{"formula": "NiAuSn6", "sg": "C2/m", "case": "(110) surface, 9.9 Å film", "xc": "optPBE-vdW", "work function [eV]": 4.4}
{"formula": "In4Al3P7", "sg": "R3m, #160", "case": "V_In^0 (site 4 of 4), 42-atom cell", "xc": "DFT-LDA", "remark": "doubtful", "net spin moment of the cell [μB]": 0.999}
{"formula": "Ti2CrIr", "sg": "Fm-3m", "case": "(110) surface, 4.3 Å film", "xc": "r2SCAN meta-GGA", "density of states within about 0.2 eV of the Fermi level [states/eV per atom]": 0.833, "spin polarisation near the Fermi level [%]": -6.11, "largest spin moment on one atom [μB]": 3.599}
{"formula": "Rh2CuAl", "sg": "P4/mmm, #123", "case": "Hg_Al, 1 in 8", "xc": "vdW-DF2", "density of states within about 0.4 eV of the Fermi level [states/eV per atom]": 0.865}
{"formula": "MoCoNi", "sg": "P3m1", "case": "(11-20) surface, 5.2 Å film", "xc": "TM", "net moment [μB per atom]": 0.5}
{"formula": "YRh2Sn", "sg": "P6_3/mmc, #194", "case": "V_Y^0, 32-atom cell", "xc": "HISS", "density of states within about 0.4 eV of the Fermi level [states/eV per atom]": 0.463}
{"formula": "Rh7Co", "sg": "Fm-3m", "case": "Fe substituting for Co, 1 in 4", "xc": "r²SCAN+rVV10", "remark": "not the ground state", "substitution energy [eV]": -0.6}
{"formula": "Cs2RbAlCl6", "sg": "Fm-3m, #225", "case": "Cl_i^0, 30-atom cell, from the pure elements", "xc": "DFT (PBEsol)", "defect formation energy [eV]": 0.8}